Calculated properties

r²SCAN run on RhAgP2O8 in C2/m finished: lattice parameter a = 7.968 angstrom, b-axis lattice constant = 5.208 angstrom, cell parameter along the c axis = 6.947 angstrom, density ρ = 4.623 g cm⁻³, mean nearest-neighbor separation = 1.613 angstrom, conventional unit-cell parameter β = 93.11 deg
optB86b-vdW run on MoCo2Cu in I4/mmm, no. 139 finished: density of states within about 0.2 eV of the Fermi energy = 0.628 states/eV per atom, ⟨v_F⟩ = 3.560 10⁵ m/s